Simulation summary

With PBE, we obtain for the (110) surface of WP in I41md (3.4 Å film) a density of states within about 0.2 eV of the Fermi energy of 1.047 states/eV per atom.
With PBE, we obtain for zinc-blende AlP a calculated E_gap of 1.6 eV. As measured, it has a band gap of 2.45 eV (300 K).
Calculations on a neutral missing Hf atom (v_{Hf}) in Hf2CN in R-3m, No. 166 (28-atom supercell) with PBE yield a density of states within about 0.4 eV of the Fermi energy of 0.149 states/eV per atom.
With PBE, we obtain for the (11-20) surface of wurtzite InN in P63mc (7.2 Å film) a surface energy σ of 1.2 J m-2.
Calculations on the (11-20) surface of B2NP in R3m (7.2 Å film) with PW91 yield an ionization energy of 4.9 eV.
Calculations on the (0001) surface of AuAg3 in P63/mmc (11.8 Å film) with PET-MAD-S 1.6 (machine-learned potential) yield a surface energy σ of 0.9 J m-2.
With r²SCAN, we obtain for a neutral Si vacancy (site 3 of 3) in Sn2Ge3Si3 in P1 (32-atom cell, from the pure elements) (remark: doubtful: it includes the strain energy of another functional's geometry) an E_form of 2.4 eV.
With PBE, we obtain for a substitutional Cr impurity at the Fe site (Cr_{Fe}) in Pd4Fe in R-3m, No. 166 (dopant: Cr, 25%) a cell length a of 2.773 Å, a lattice parameter c of 33.44 Å and a mean dopant–neighbour distance over the 12 closest atoms of 2.696 Å.
With PBE+D3(BJ), we obtain for a sheet of GaInS2 in R3m, No. 160 (2-layer) (remark: doubtful) an ionization energy of 5.8 eV.
Calculations on the Zn2Hg2CdTe5(010) surface in Cm, No. 8 (4.4-Å-thick slab) with HSE06@PBE yield an electron affinity of 3.0 eV.
With PBE, we obtain for neutral interstitial La (La_{i}) in Cu4LaCaGe4 in C2/m, No. 12 (30-atom supercell) a density of states within about 0.4 eV of the Fermi energy of 0.287 states/eV per atom.
Calculations on the zinc-blende CdTe(110) surface (11.6-Å-thick slab) with PET-OMAD-S (machine-learned potential) yield a surface energy σ of 0.3 J m-2.
With PBE, we obtain for the AgAu(11-20) surface in P-6m2, No. 187 (8.6-Å-thick slab) a WF of 4.5 eV.
With MACE-MPA-0 (machine-learned potential), we obtain for Cs2PdC2 in P-3m1 a formation enthalpy of 0.0 eV atom⁻¹.
Calculations on the TaTiSiGe(010) surface in Cm, No. 8 (5.3-Å-thick slab) with PBE yield an average nearest-neighbor distance of 2.515 Å, a film thickness t from the outermost nuclear positions of 4.017 Å and a minimum nearest-neighbour distance of 2.440 Å.
With r²SCAN, we obtain for neutral interstitial O (O_{i}) in TaAlN2O in Cc, No. 9 (40 atoms per supercell, pure elements as reference) (remark: doubtful: it includes the strain energy of another functional's geometry) an E_form of -0.3 eV.